Computed values

gaseous vinyltrimethylsilane (SiMe3(vinyl)), C atom (bonded to 2 H and C), isolated molecular species; HSE06 ΔSCF on r2SCAN+rVV10 geometries; C 1s CEBE (vs. vacuum, calibrated to one measured line) 290.24 eV; C 1s chemical shift referenced to the carbon atom bonded to 4 H in the free CH4 molecule -0.60 eV
amorphous indium gallium zinc oxide with an atomic ratio of In:Ga:Zn = 1:2:1, In atom (neighbours O at 2.04, 2.07, 2.12, 2.15 and 2.18 Å; nearest metal In at 3.14 Å; 2.37 Å from the defect) at an O vacancy (charge +2; the missing O was bonded to 2 In and 1 Ga; nearest metals In at 2.4 Å, Ga at 2.6 Å, Ga at 2.8 Å, In at 3.0 Å and Ga at 3.2 Å); r2SCAN (remark: such values missed their lab check, which had only other elements; a learned potential made the glass); nuclear quadrupole interaction constant C_Q(¹¹⁵In) -195 MHz; quadrupole asymmetry parameter η 0.84
exchange reaction HfF4(g) + AlI3(g) → HfF3I(g) + AlFI2(g); PW6B95-D3(BJ)//ωB97X-D3(BJ) (remark: not checked against measurements); heat of reaction ΔH at 298 K 6.4 kJ/mol
La,Nb-codoped polar orthorhombic HfO2 (Pca2₁) with 6.25% La and 6.25% Nb on the cation sites, fully relaxed, single Hf28La2Nb2O64 SQS; HSE06 (remark: not checked against measurements); VRH bulk modulus 199 GPa; shear modulus (Voigt–Reuss–Hill average) 106 GPa